Simulation summary

SnNb4C2S in P-6m2, no. 187 by HSE06 hybrid DFT => average DOS within approximately ±0.2 eV of the Fermi level 0.331 states/eV per atom
gamma-palladium(II) chloride in P21/c, no. 14, ultrathin sheet, 2-layer stack by r²SCAN+rVV10 => E_vac − E_VBM 6.64 eV
SrMgAl3 in I-4m2, neutral Mg-on-Al antisite (4-fold site), 45-atom cell, from the pure elements by DFT (PBEsol) => ΔEf 0.37 eV
Y2SiMoO8 in C2, no. 5 by HSE06 hybrid DFT => calculated widest DOS gap near the Fermi level EF 3.695 eV, calculated electronic gap between occupied and empty levels 3.695 eV
Cd2OSe in Pnma, (100) surface, 15.0 Å film by HSE03 => calculated VBM–CBM gap 0.61 eV
Mn2GeBr6 in C2/m, no. 12 by revM06 => calculated widest DOS gap near the Fermi level EF 5.521 eV, calculated electronic gap between occupied and empty levels 5.521 eV, largest atomic spin magnetic moment 4.609 μB
KCs4H5 in R-3m, no. 166, (11-20) surface, 6.5 Å thick film by HSE06 hybrid DFT => calculated lowest direct band-gap energy E_dir 2.832 eV
Ga2NiBa in R-3m, no. 166, (11-20) surface, 4.1 Å thick film by DFT (PBEsol) => average DOS within approximately ±0.2 eV of the Fermi level 0.939 states/eV per atom
V4Cr2Mn3 in P-3m1, (11-20) surface, 8.0 Å film by DFT (PBEsol) => average DOS within approximately ±0.2 eV of the Fermi level 0.998 states/eV per atom
Cu2Pd3 in I4/mmm, no. 139 by DFT (PBEsol) => bulk modulus B 190 GPa
B3 beryllium sulfide, Be-site Ir (IrBe), 1/27 substitution by rev-vdW-DF2 (remark: doubtful: it includes the strain energy of another functional's geometry) => substitution energy E_sub 4.94 eV
1T-hafnium disulfide, Hf-site Ru (RuHf), 1/9 substitution by r2SCAN meta-GGA => net μ_spin per cell 2 μB, largest atomic spin magnetic moment 1.308 μB
Ni2ScSi in P63/mmc, no. 194, neutral Si on the Ni site (SiNi), calculated in a cell of 32 atoms by HSE06 hybrid DFT => average DOS within approximately ±0.4 eV of the Fermi level 0.285 states/eV per atom
Ge8S3Se5 in P1, neutral S vacancy (site 1 of 2), 32-atom cell by GW (G0W0@r²SCAN) => calculated widest DOS gap near the Fermi level EF 0.910 eV, calculated electronic gap between occupied and empty levels 0.910 eV
NbWCrN3 in Cm, neutral Cr-on-Nb antisite, 24-atom cell by DFT (PBEsol) => mean outward NN displacement Δr around the defect -0.034 Å, maximum atomic displacement in the host lattice 0.060 Å
HfGe in Cmcm, no. 63, (110) surface, 10.4 Å thick film by r²SCAN+D3(BJ)+SOC => average DOS within approximately ±0.2 eV of the Fermi level 0.503 states/eV per atom
Ti3HfSc6N8 in Cm, no. 8 by HSE06 hybrid DFT => average DOS within approximately ±0.4 eV of the Fermi level 0.269 states/eV per atom, enthalpy of mixing ΔH_mix from the R-3m end members Sc3Hf2N4 and Sc3Ti2N4 6.558 meV per atom
CuMoTi6 in I4/mmm, no. 139 by r2SCAN meta-GGA => average DOS within approximately ±0.2 eV of the Fermi level 1.148 states/eV per atom
KVS2O8 in C2/m by r²SCAN+D3(BJ) => largest atomic spin magnetic moment 1.665 μB
AgTa8 in I4/mmm, no. 139 by PET-OMAD-S (machine-learned potential) => elastic stiffness coefficient c44 62.53 GPa, νH 0.394, vL (polycrystal) 3.810 km s⁻¹, polycrystalline shear wave velocity 1.592 km s⁻¹, Debye characteristic temperature from elastic data 206.2 K
Ca4SrS5 in C2/m, no. 12, (110) surface, 11.4 Å thick film by r²SCAN+D3(BJ) => E_vac − E_VBM 4.73 eV
GeSi4C4Sn in Cm, no. 8, Ge-site Bi (BiGe), 1/5 substitution by r2SCAN meta-GGA => substitution energy E_sub 1.99 eV
Ag2Y2Te3Se in P-3m1, no. 164 by MACE-MPA-0 (machine-learned potential) => volume 28.1 Å³/atom
MoTiSe3Te in P3m1, no. 156 by r²SCAN+rVV10 => average DOS within approximately ±0.4 eV of the Fermi level 0.353 states/eV per atom